Simulation summary

At the DFT-PBEsol level, RuAl in amorphous form (from a melt-quench simulation) (remark: one sample is partly crystalline; a learned potential made the glass) shows a density of 7.57 g/cm³ and a volume change from the Pm-3m crystal with as many atoms (uncertain by 0.5 points or more) of 6.5 %. According to DFT-PBEsol, randomly placed O atoms on C sites in TiC (Fm-3m) (2.9 per 100 lattice sites, or 6% of the C sites) has a density of 5.04 g/cm³ and a volume change from the perfect crystal with as many sites (uncertain by 0.5 points or more) of -0.1 %. According to DFT-PBEsol, randomly placed Mo atoms on Al sites in Al5Mo (R-3c) (6.2 per 100 lattice sites, or 8% of the Al sites) has a density of 4.70 g/cm³ and a volume change from the perfect crystal with as many sites (uncertain by 0.5 points or more) of -0.2 %. At the r2SCAN+rVV10 level, wurtzite GaN with Mg on 6.25% of the cation sites and W on 2.08% of the cation sites (stress-free, one quasi-random Ga44Mg3WN48 cell) shows a density of 6.035 g/cm³, an effective polar phonon frequency (perpendicular to c) of 539 cm-1 and an effective polar phonon frequency (along c) of 510 cm-1. At the r2SCAN+rVV10 level, P21/c-phase HfO2 with 12.5% of cation sites Gd, 6.25% of cation sites Ce and 3.12% of O sites vacant to compensate charge (fully relaxed, single Hf26Gd4Ce2O62 SQS) shows a density of 9.482 g/cm³ and an effective polar phonon frequency of 319 cm-1. According to r2SCAN+rVV10, tetragonal P42/nmc HfO2 with Al substituting 12.5% of the cation sites and F substituting 6.25% of the anion sites (fully relaxed, single Hf28Al4O60F4 SQS) (remark: the tetragonal cell is distorted, and is tetragonal only on average) has a density of 9.747 g/cm³. At the DFT-PBEsol level, randomly placed Si atoms on Ni sites in NiSi (Pnma) (12.0 per 100 lattice sites, or 24% of the Ni sites) (remark: many defects may have changed form on relaxing; a cell changed shape, which a film might not allow) shows a density of 5.08 g/cm³ and a volume change from the perfect crystal with as many sites (uncertain by 0.5 points or more) of 9.7 %. According to r2SCAN+rVV10, the tetragonal (P42/nmc) phase of Hf0.5Zr0.5O2 doped with La on 6.25% of cation sites, with 1.56% of the O sites vacant for charge compensation (film constrained in plane to the (111) net of the polar phase, biaxially strained by +2%, own lowest-energy orientation, alloy modeled by one Hf15Zr15La2O63 SQS) (remark: the tetragonal cell is distorted, and is tetragonal only on average) has a density of 7.989 g/cm³ and an effective polar phonon frequency of 217 cm-1. According to DFT-PBEsol, randomly placed interstitial C atoms in Ti (P63/mmc) (6.2 per 100 lattice sites) has a density of 4.71 g/cm³ and a volume change from the perfect crystal with as many sites (uncertain by 0.5 points or more) of 2.5 %. At the r2SCAN+rVV10 level, monoclinic (P21/c) ZrO2 with La on 3.12% of the cation sites, Al on 3.12% of the cation sites and compensating vacancies on 1.56% of the O sites (stress-free, one quasi-random Zr30LaAlO63 cell) shows a density of 5.772 g/cm³ and an effective polar phonon frequency of 337 cm-1. At the DFT-PBEsol level, random vacancies on the Ni sublattice of cubic nickel monoaluminide (Pm-3m) (defect-to-lattice-site ratio 2.8:100, corresponding to 6% of the nickel positions) shows a density of 5.88 g/cm³ and a volume change from the perfect crystal with as many sites (uncertain by 0.5 points or more) of -0.4 %. According to r2SCAN+rVV10, the tetragonal (P42/nmc) phase of ZrO2 doped with La on 12.5% of cation sites, with 3.12% of the O sites vacant for charge compensation (fully relaxed, single Zr28La4O62 SQS) has a density of 6.133 g/cm³ and an effective polar phonon frequency of 221 cm-1.